compound  space group  system  theory  average v_F [10⁵ m/s]  maximum atom-resolved spin moment [μ_B]  energy relative to the unstrained structure [meV atom⁻¹]  half-trace of the in-plane stress tensor (compression negative) [GPa]
Fe2Ni  P-3m1  -2% biaxial strain in the (0001) plane  PBE  2.994  2.447  10.97  -8.257